First-principles data

Within HISS, MnZnO$_{2}$ (manganese zinc oxide) (#115) is found to have a maximum zone-centre phonon frequency ω$_{max}$ of the modelled cell of 555.1 cm⁻¹, a largest single-site spin moment (m$_{max}$) of 4.297 Bohr magnetons and a ΔH$_{mix}$ relative to ZnO (F$\bar{4}$3m) and MnO (F$\bar{4}$3m) of -7.229 meV atom⁻¹.

Within r²SCAN, HfTiTe$_{4}$ (hafnium titanium telluride) (#44) is found to have a mean atomic volume of 30.6 Å³ per atom.

FH$_{2}$Na$_{3}$ (#139) was studied in SevenNet-l3i5 (machine-learned potential), where its mean atomic volume equals 13.8 Å³ per atom.

Within SevenNet-l3i5 (machine-learned potential), eta-AuSn$_{4}$ (#68) (+1.6% (010) biaxial strain, out-of-plane dimension fixed) is found to have an E$_{strain}$ of 3.328 meV atom⁻¹ and a mean in-plane normal stress in the tension-positive convention of 1.193 GPa.

Ni2GeO6 (C2/m) was studied in LDA+U, where its calculated band gap equals 1.24 eV.

AsTe$_{2}$ (#12) was studied in r²SCAN, where its a equals 14.95 Å, its lattice constant b equals 3.964 Å, its lattice parameter c equals 6.390 Å, its mass per unit volume equals 6.198 g/cc, its mean nearest-neighbor separation equals 2.683 Å and its angle between the a and c axes of the conventional cell equals 110.8 deg.

Within HSE06, YHfZr$_{2}$N (yttrium hafnium zirconium nitride) (#123) (using the ScHfZr$_{2}$N cell parameters) is found to have an electronic density of states near the Fermi level (within about 0.2 eV) of 0.756 states/eV per atom.

LiBaP (P4/nmm) (on the lattice of LiBaAs) was studied in HSE03, where its calculated band gap equals 0.89 eV.

Within GFN1-xTB (tight binding), Al4P3As (P-4m2) is found to have a lowest Γ-point phonon frequency excluding acoustic modes (imaginary reported as negative) of 75.58 cm⁻¹.

Hg$_{4}$PbS$_{4}$Se (#160) was studied in r²SCAN, where its mass per unit volume equals 7.144 g/cc, its mean nearest-neighbor separation equals 2.603 Å, its a equals 4.229 Å, its lattice parameter c equals 54.79 Å and its average distance from the Pb site to its 4 nearest neighbors equals 2.928 Å.

Nb2MoPt (Immm) was studied in PBEsol, where its electronic density of states near the Fermi level (within about 0.4 eV) equals 1.073 states/eV per atom.

intermetallic V$_{5}$Pd (#123) was studied in r²SCAN, where its ΔH$_{f}$ equals -0.10 eV per atom.